First-principles data

Bi2S2BrCl (space group Pmn21) was studied in PBE+D3(BJ), where its Cl–neighbour distance averaged over the 2 closest atoms equals 2.911 Å.